Computed values

Calculations on perovskite BaTiO$_3$ with 2 Ba replaced by Nd and 2 Ti by Al in a supercell of 8 formula units (one quasi-random cell, stress-free, space group Cm, pseudocubic axes a ≤ b ≤ c, single domain at 0 K and fixed strain) with DFT-PBEsol (remark: the same calculation in r2SCAN+rVV10 missed its lab check; seems to include a switch that may be irreversible; the cell is polar, so this may be a frozen ferroelectric's response) yield a permittivity between fields of ±1 MV/cm (along a) of 176, a polarization induced by 1 MV/cm (along a, in the stiffer sense) of 11.33 μC/cm², an energy density stored at 1 MV/cm (along a, in the stiffer sense) of 4.62 J/cm³, a polarization induced by 1 MV/cm (along a, in the softer sense) of 19.63 μC/cm² and an energy density stored at 1 MV/cm (along a, in the softer sense) of 5.04 J/cm³.

Calculations on the perovskite phase of LaLuO$_3$ ((110) thin film at a biaxial misfit strain of +2%, Pnma symmetry, a ≤ b in pseudocubic notation, single-domain state at 0 K, mechanically clamped) with DFT (LDA) (remark: not checked against measurements) yield a permittivity between fields of ±1 MV/cm (normal to the film) of 28.4, a polarization induced by 1 MV/cm (normal to the film) of 2.42 μC/cm² and an energy density stored at 1 MV/cm (normal to the film) of 1.22 J/cm³.

Calculations on Ba-alloyed SrTiO$_3$ perovskite with 4 Ba on the Sr sublattice per 8 formula units (one quasi-random cell, (110) film clamped to the lattice of SrRuO3, space group Cc, pseudocubic axes a ≤ b, single domain at 0 K and fixed strain) with DFT-PBEsol (remark: the same calculation in r2SCAN+rVV10 missed its lab check; functionals give different space groups; for one orientation of the dopants; seems to include a switch that may be irreversible; the cell is polar, so this may be a frozen ferroelectric's response; omits the quantum motion that keeps real SrTiO3 non-polar) yield a permittivity between fields of ±1 MV/cm (normal to the film) of 363, a polarization induced by 1 MV/cm (normal to the film, in the stiffer sense) of 5.15 μC/cm² and an energy density stored at 1 MV/cm (normal to the film, in the stiffer sense) of 2.45 J/cm³.

Calculations on the 16-formula-unit anatase TiO$_2$ cell containing 1 substitutional Nd_Ti and 1 interstitial H_i (lowest-energy arrangement found, stress-free relaxation, space group Pm, anatase axes a ≤ b, mechanically clamped single domain at 0 K) with DFT (LDA) (remark: the same calculation in r2SCAN+rVV10 missed its lab check) yield a permittivity between fields of ±1 MV/cm (along b) of 46.5, a polarization induced by 1 MV/cm (along b) of 4.03 μC/cm² and an energy density stored at 1 MV/cm (along b) of 2.01 J/cm³.

Calculations on perovskite BaZrO$_3$ with 1 Y and 1 Ta both substituting for Zr per 8 formula units (most stable ordering found, relaxed to zero stress, space group P4/m, pc axes ordered a ≤ b ≤ c, single domain at 0 K, clamped lattice) with DFT-PBEsol (remark: not checked against measurements) yield a permittivity between fields of ±1 MV/cm (along b) of 73.3, a polarization induced by 1 MV/cm (along b) of 6.40 μC/cm² and an energy density stored at 1 MV/cm (along b) of 3.01 J/cm³.

With r2SCAN+rVV10 with PBEsol's Born charges and ε∞, we obtain for the 8-formula-unit perovskite SrZrO$_3$ cell containing 2 H in interstitial positions and 1 vacant Sr site (most favorable arrangement found, cell and ions relaxed, space group Pm, pseudo-cubic axes with a ≤ b ≤ c, monodomain fixed-strain response at 0 K) (remark: not checked against measurements; the cell is polar, so this may be a frozen ferroelectric's response) a permittivity between fields of ±1 MV/cm (along b) of 32.5, a polarization induced by 1 MV/cm (along b) of 2.79 μC/cm² and an energy density stored at 1 MV/cm (along b) of 1.39 J/cm³.